DFT results

r²SCAN+rVV10 gives the band of the bend of OH bonded to Si (mixed with the antisymmetric Si-O stretch of OH bonded to Si; the 3rd highest in wavenumber of 4 such; one mode per cell) at the reacting site before the step O-H* + HfCl4 → O-HfCl3* + HCl on a-SiO2 (4.1 OH/nm²) (simulation cell of 1.5 nm²) (remark: one small patch, and a learned potential made the glass) a contrib. of named motion to band of 58 %.